| Crystal | System | Method | Remark | Reaction energy ΔE referenced to the isolated molecule and the bare glass, negative if favorable [eV] |
|---|---|---|---|---|
| amorphous SiO2 with one OH group to six Si (modelled as Si36O75H6) | reaction Si-O + NH3 → Si-NH2 + H-O of one molecule with one Si-O bond, at one 1.61 Å bond picked as typical, with the attacked Si bonded to 4 O, and the leaving O to 2 Si at an angle of 156° to the bond | PBE0-D3(BJ) on r2SCAN+rVV10 geometries | the same calculation in r2SCAN+rVV10 missed its lab check on reaction energies; the glass is a bond-switching model | 1.05 |